DFT results

* gaseous MnCp(CO)(NH3), name: ammine(carbonyl)(cyclopentadienyl)manganese: PBE0-D3(BJ)//ωB97X-D3(BJ) (remark: the singlet is spin-contaminated, so the true gap is probably about twice this; a ground state's spin is unsure) singlet–triplet electronic energy gap (ES − ET) 0.35 eV
* gaseous NiH(dmamp), name: (1-dimethylamino-2-methyl-2-propoxo)hydridonickel: B2GP-PLYP-D3(BJ)//ωB97X-D3(BJ) (remark: the singlet is spin-contaminated, so the true gap may differ much) singlet–triplet electronic energy gap (ES − ET) 0.46 eV
* gaseous V(vinyl)4⁻, triplet, anion of: tetravinylvanadium: ωB97M-V//ωB97X-D3(BJ) (remark: the singlet is spin-contaminated, so the true gap is probably about twice this) singlet–triplet electronic energy gap (ES − ET) 0.52 eV
* gaseous WCl5(thf)⁻, triplet, anion of: pentachloro(tetrahydrofuran)tungsten: r2SCAN-D4//ωB97X-D3(BJ) (remark: the singlet is spin-contaminated, so the true gap is probably about twice this) singlet–triplet electronic energy gap (ES − ET) 0.33 eV